{"formula": "D022-TiGa3", "sg": "I4/mmm", "case": "r2SCAN structure", "xc": "r2SCAN+SOC + Boltzmann transport with a constant mean free path", "remark": "the same calculation in r2SCAN missed its lab check", "apparent carrier density from the size of the mean Hall coefficient at 295 K [×10²² cm⁻³]": 2.82, "Hall mobility at 295 K per nm of mean free path [cm²/(V s)]": 1.55}
{"formula": "W3Ni2N", "sg": "P4132", "case": "r2SCAN structure", "xc": "HSE06 + Boltzmann transport with a constant mean free path", "remark": "the same calculation in r2SCAN missed its lab check", "apparent carrier density from the size of the mean Hall coefficient at 295 K [×10²² cm⁻³]": 1.10, "Hall mobility at 295 K per nm of mean free path [cm²/(V s)]": 1.41}
{"formula": "Mg-Pd compound MgPd2", "sg": "Pnma", "case": "after r2SCAN structural relaxation, unit cell with b < a < c", "xc": "LAK + Boltzmann transport with a constant mean free path", "remark": "the same calculation in r2SCAN missed its lab check; so anisotropic that a polycrystal's value can lie far from the mean", "apparent carrier density from the size of the mean Hall coefficient at 295 K [×10²² cm⁻³]": 1.97, "Hall mobility at 295 K per nm of mean free path [cm²/(V s)]": 1.79}
{"formula": "D022 Al3Ti", "sg": "I4/mmm", "case": "r2SCAN structure", "xc": "PBEsol + Boltzmann transport with a constant mean free path", "remark": "the same calculation in r2SCAN missed its lab check", "apparent carrier density from the size of the mean Hall coefficient at 295 K [×10²² cm⁻³]": 2.82, "Hall mobility at 295 K per nm of mean free path [cm²/(V s)]": 1.54}
{"formula": "B19 IrW", "case": "after r2SCAN structural relaxation, unit cell with b < a < c", "xc": "r2SCAN+SOC + Boltzmann transport with a constant mean free path", "remark": "the same calculation in r2SCAN missed its lab check", "apparent carrier density from the size of the mean Hall coefficient at 295 K [×10²² cm⁻³]": 4.55, "Hall mobility at 295 K per nm of mean free path [cm²/(V s)]": 1.62}
{"formula": "L12 TaRh3", "sg": "Pm-3m", "case": "r2SCAN structure", "xc": "PBEsol + Boltzmann transport with a constant mean free path", "remark": "the same calculation in r2SCAN missed its lab check", "apparent carrier density from the size of the mean Hall coefficient at 295 K [×10²² cm⁻³]": 6.20, "Hall mobility at 295 K per nm of mean free path [cm²/(V s)]": 1.03}
{"formula": "monoclinic tantalum trisulfide", "case": "after r2SCAN structural relaxation, unit cell with b < a < c", "xc": "r2SCAN + Boltzmann transport with a constant mean free path", "remark": "this method missed its lab check; without dispersion, so weakly bound layers or chains may lie too far apart; so anisotropic that a polycrystal's value can lie far from the mean; numerically unsure, as it hardly conducts in one direction", "apparent carrier density from the size of the mean Hall coefficient at 295 K [×10²² cm⁻³]": 0.234}
{"formula": "HfBeSi (hafnium beryllium silicide)", "sg": "P63/mmc", "case": "structure optimized with r2SCAN", "xc": "HSE06 + Boltzmann transport with a constant mean free path", "remark": "the same calculation in r2SCAN missed its lab check", "apparent carrier density from the size of the mean Hall coefficient at 295 K [×10²² cm⁻³]": 0.707, "Hall mobility at 295 K per nm of mean free path [cm²/(V s)]": 2.03}
{"formula": "Ba3Ge2N2", "sg": "P21/m", "case": "after r2SCAN structural relaxation, unit cell with b < a < c", "xc": "HSE06 + Boltzmann transport with a constant mean free path", "remark": "the same calculation in r2SCAN missed its lab check; without dispersion, so weakly bound layers or chains may lie too far apart; so anisotropic that a polycrystal's value can lie far from the mean; numerically unsure, as it hardly conducts in one direction", "apparent carrier density from the size of the mean Hall coefficient at 295 K [×10²² cm⁻³]": 1.43}
{"formula": "Ba2Pd5Ge4 (barium palladium germanide)", "sg": "Cmce", "case": "crystal structure from r2SCAN, cell edges c, a, b in order of increasing length", "xc": "HSE06 + Boltzmann transport with a constant mean free path", "remark": "the same calculation in r2SCAN missed its lab check; so anisotropic that a polycrystal's value can lie far from the mean", "apparent carrier density from the size of the mean Hall coefficient at 295 K [×10²² cm⁻³]": 2.37, "Hall mobility at 295 K per nm of mean free path [cm²/(V s)]": 0.914}
{"formula": "La-Pd-Sn compound LaPdSn2", "sg": "Cmcm", "case": "geometry optimized at the r²SCAN level, axis convention a < c < b", "xc": "HSE06 + Boltzmann transport with a constant mean free path", "remark": "the same calculation in r2SCAN missed its lab check; so anisotropic that a polycrystal's value can lie far from the mean", "apparent carrier density from the size of the mean Hall coefficient at 295 K [×10²² cm⁻³]": 1.88, "Hall mobility at 295 K per nm of mean free path [cm²/(V s)]": 1.73}
{"formula": "AuLa2P2O", "sg": "C2/m", "case": "r2SCAN-relaxed structure, b < c < a", "xc": "PBEsol + Boltzmann transport with a constant mean free path", "remark": "the same calculation in r2SCAN missed its lab check; its Fermi surface is small, so slight doping could change this greatly; it has a gap, or nearly one, in some functional, so may be no metal; so anisotropic that a polycrystal's value can lie far from the mean", "apparent carrier density from the size of the mean Hall coefficient at 295 K [×10²² cm⁻³]": 0.0589, "Hall mobility at 295 K per nm of mean free path [cm²/(V s)]": 6.74}
{"formula": "fcc thallium metal", "case": "structure optimized with r2SCAN", "xc": "PBEsol + Boltzmann transport with a constant mean free path", "remark": "the same calculation in r2SCAN missed its lab check; the lattice has imaginary phonons at 295 K in one or more functionals", "apparent carrier density from the size of the mean Hall coefficient at 295 K [×10²² cm⁻³]": 6.67, "Hall mobility at 295 K per nm of mean free path [cm²/(V s)]": 1.16}
{"formula": "LiSrGe2", "sg": "Pnma", "case": "r2SCAN structure, axes b < a < c", "xc": "HSE06 + Boltzmann transport with a constant mean free path", "remark": "the same calculation in r2SCAN missed its lab check; so anisotropic that a polycrystal's value can lie far from the mean", "apparent carrier density from the size of the mean Hall coefficient at 295 K [×10²² cm⁻³]": 1.62, "Hall mobility at 295 K per nm of mean free path [cm²/(V s)]": 1.20}
{"formula": "Ru-Al compound RuAl2", "sg": "I4/mmm", "case": "structure optimized with r2SCAN", "xc": "r2SCAN+SOC + Boltzmann transport with a constant mean free path", "remark": "the same calculation in r2SCAN missed its lab check; its Fermi surface is small, so slight doping could change this greatly; it has a gap, or nearly one, in some functional, so may be no metal", "apparent carrier density from the size of the mean Hall coefficient at 295 K [×10²² cm⁻³]": 0.0233, "Hall mobility at 295 K per nm of mean free path [cm²/(V s)]": 6.34}
{"formula": "D1a Ni4W", "case": "structure optimized with r2SCAN", "xc": "PBEsol + Boltzmann transport with a constant mean free path", "remark": "the same calculation in r2SCAN missed its lab check", "apparent carrier density from the size of the mean Hall coefficient at 295 K [×10²² cm⁻³]": 6.99, "Hall mobility at 295 K per nm of mean free path [cm²/(V s)]": 0.747}
{"formula": "LuNi4P2 (lutetium nickel phosphide)", "sg": "P42/mnm", "case": "structure optimized with r2SCAN", "xc": "r2SCAN + Boltzmann transport with a constant mean free path", "remark": "this method missed its lab check; the bands' parts of the mean Hall coefficient nearly cancel, so unequal scattering could change even its sign", "apparent carrier density from the size of the mean Hall coefficient at 295 K [×10²² cm⁻³]": 3.04, "Hall mobility at 295 K per nm of mean free path [cm²/(V s)]": 1.24}
{"formula": "Ca2MgPt2", "sg": "Immm", "case": "r2SCAN structure, axes a < b < c", "xc": "PBEsol + Boltzmann transport with a constant mean free path", "remark": "the same calculation in r2SCAN missed its lab check", "apparent carrier density from the size of the mean Hall coefficient at 295 K [×10²² cm⁻³]": 40.0, "Hall mobility at 295 K per nm of mean free path [cm²/(V s)]": 0.105}
{"formula": "CeCo4B4-type Rh4LuB4", "case": "structure optimized with r2SCAN", "xc": "PBEsol + Boltzmann transport with a constant mean free path", "remark": "the same calculation in r2SCAN missed its lab check", "apparent carrier density from the size of the mean Hall coefficient at 295 K [×10²² cm⁻³]": 5.47, "Hall mobility at 295 K per nm of mean free path [cm²/(V s)]": 0.843}
{"formula": "Pd-Sn compound PdSn3", "sg": "Cmce", "case": "r2SCAN-relaxed structure, b < c < a", "xc": "r2SCAN+SOC + Boltzmann transport with a constant mean free path", "remark": "the same calculation in r2SCAN missed its lab check", "apparent carrier density from the size of the mean Hall coefficient at 295 K [×10²² cm⁻³]": 4.83, "Hall mobility at 295 K per nm of mean free path [cm²/(V s)]": 0.669}
{"formula": "Hf5Ge3", "sg": "P63/mcm", "case": "r2SCAN structure", "xc": "r2SCAN+SOC + Boltzmann transport with a constant mean free path", "remark": "the same calculation in r2SCAN missed its lab check", "apparent carrier density from the size of the mean Hall coefficient at 295 K [×10²² cm⁻³]": 3.32, "Hall mobility at 295 K per nm of mean free path [cm²/(V s)]": 0.778}
{"formula": "Sr-Au-Sn compound SrAu2Sn2", "sg": "P4/nmm", "case": "structure optimized with r2SCAN", "xc": "PBEsol + Boltzmann transport with a constant mean free path", "remark": "the same calculation in r2SCAN missed its lab check", "apparent carrier density from the size of the mean Hall coefficient at 295 K [×10²² cm⁻³]": 2.35, "Hall mobility at 295 K per nm of mean free path [cm²/(V s)]": 1.70}
{"formula": "Lu-Ni-In compound Lu2Ni2In", "sg": "Cmmm", "case": "crystal structure from r2SCAN, cell edges c, a, b in order of increasing length", "xc": "HSE06 + Boltzmann transport with a constant mean free path", "remark": "the same calculation in r2SCAN missed its lab check; so anisotropic that a polycrystal's value can lie far from the mean", "apparent carrier density from the size of the mean Hall coefficient at 295 K [×10²² cm⁻³]": 4.73, "Hall mobility at 295 K per nm of mean free path [cm²/(V s)]": 1.00}
{"formula": "stannite ZnCu2GeTe4", "case": "structure optimized with r2SCAN", "xc": "r2SCAN+SOC + Boltzmann transport with a constant mean free path", "remark": "the same calculation in r2SCAN missed its lab check; without dispersion, so weakly bound layers or chains may lie too far apart; its Fermi surface is small, so slight doping could change this greatly; it has a gap, or nearly one, in some functional, so may be no metal", "apparent carrier density from the size of the mean Hall coefficient at 295 K [×10²² cm⁻³]": 0.0676, "Hall mobility at 295 K per nm of mean free path [cm²/(V s)]": 2.71}
{"formula": "Lu-Pd-Ga compound LuPdGa", "sg": "Pnma", "case": "after r2SCAN structural relaxation, unit cell with b < a < c", "xc": "r2SCAN + Boltzmann transport with a constant mean free path", "remark": "this method missed its lab check; may not be converged; the bands' parts of the mean Hall coefficient nearly cancel, so unequal scattering could change even its sign; so anisotropic that a polycrystal's value can lie far from the mean", "apparent carrier density from the size of the mean Hall coefficient at 295 K [×10²² cm⁻³]": 56.1, "Hall mobility at 295 K per nm of mean free path [cm²/(V s)]": 0.0807}
{"formula": "Cu-Hf-In compound Cu2HfIn", "sg": "Fm-3m", "case": "structure optimized with r2SCAN", "xc": "HSE06 + Boltzmann transport with a constant mean free path", "remark": "the same calculation in r2SCAN missed its lab check", "apparent carrier density from the size of the mean Hall coefficient at 295 K [×10²² cm⁻³]": 2.68, "Hall mobility at 295 K per nm of mean free path [cm²/(V s)]": 1.84}
{"formula": "NiLaBN", "sg": "P4/nmm", "case": "structure optimized with r2SCAN", "xc": "r2SCAN + Boltzmann transport with a constant mean free path", "remark": "this method missed its lab check", "apparent carrier density from the size of the mean Hall coefficient at 295 K [×10²² cm⁻³]": 3.09, "Hall mobility at 295 K per nm of mean free path [cm²/(V s)]": 1.68}
{"formula": "Ba3CrN3 (barium chromium nitride)", "sg": "P63/m", "case": "structure optimized with r2SCAN", "xc": "r2SCAN + Boltzmann transport with a constant mean free path", "remark": "this method missed its lab check; the structure isn't fully relaxed; so anisotropic that a polycrystal's value can lie far from the mean; numerically unsure, as it hardly conducts in one direction", "apparent carrier density from the size of the mean Hall coefficient at 295 K [×10²² cm⁻³]": 0.0381}
{"formula": "ZrAl3-type TlPd3", "sg": "I4/mmm", "case": "structure optimized with r2SCAN", "xc": "r2SCAN+SOC + Boltzmann transport with a constant mean free path", "remark": "the same calculation in r2SCAN missed its lab check", "apparent carrier density from the size of the mean Hall coefficient at 295 K [×10²² cm⁻³]": 0.413, "Hall mobility at 295 K per nm of mean free path [cm²/(V s)]": 3.96}
{"formula": "filled Re3B-type V3PN", "case": "geometry optimized at the r²SCAN level, axis convention a < c < b", "xc": "LAK + Boltzmann transport with a constant mean free path", "remark": "the same calculation in r2SCAN missed its lab check", "apparent carrier density from the size of the mean Hall coefficient at 295 K [×10²² cm⁻³]": 3.29, "Hall mobility at 295 K per nm of mean free path [cm²/(V s)]": 1.58}
{"formula": "Hf4CuP (hafnium copper phosphide)", "sg": "P4/mcc", "case": "structure optimized with r2SCAN", "xc": "r2SCAN + Boltzmann transport with a constant mean free path", "remark": "this method missed its lab check; the bands' parts of the mean Hall coefficient nearly cancel, so unequal scattering could change even its sign", "apparent carrier density from the size of the mean Hall coefficient at 295 K [×10²² cm⁻³]": 3.46, "Hall mobility at 295 K per nm of mean free path [cm²/(V s)]": 1.12}
{"formula": "Ta5N6 (tantalum nitride)", "sg": "P63/mcm", "case": "structure optimized with r2SCAN", "xc": "HSE06 + Boltzmann transport with a constant mean free path", "remark": "the same calculation in r2SCAN missed its lab check", "apparent carrier density from the size of the mean Hall coefficient at 295 K [×10²² cm⁻³]": 1.74, "Hall mobility at 295 K per nm of mean free path [cm²/(V s)]": 1.98}